Computed values

At the r2SCAN meta-GGA level, C₂CuGaHf₄ (P-6m2, No. 187) shows a dip position in the reflection spectrum of 530 nm and a dip reflectivity R_dip of 34 %.
At the r²SCAN+rVV10 level, CuNiTe₂ (P-4m2, No. 115) shows a dip position in the reflection spectrum of 510 nm and a dip reflectivity R_dip of 31 %.
According to r2SCAN meta-GGA, As₂Co₂Cs (I4/mmm, No. 139) has a dip position in the reflection spectrum of 510 nm and a dip reflectivity R_dip of 34 %.
At the r2SCAN meta-GGA level, CrCoAs (P-62m) shows a dip position in the reflection spectrum of 690 nm and a dip reflectivity R_dip of 46 %.
According to r2SCAN meta-GGA, Mn₂Ni₉Zr (P4/mmm, No. 123) has a dip position in the reflection spectrum of 720 nm and a dip reflectivity R_dip of 55 %.
According to r2SCAN meta-GGA, La2IrPdAg (P4/nmm) has a dip position in the reflection spectrum of 420 nm and a dip reflectivity R_dip of 47 %.
According to r2SCAN meta-GGA, TiV4Mo3 (P4/mmm) has a dip position in the reflection spectrum of 420 nm and a dip reflectivity R_dip of 54 %.
According to r2SCAN meta-GGA, AlPt₃Si₅ (C2/c, No. 15) has a dip position in the reflection spectrum of 510 nm and a dip reflectivity R_dip of 32 %.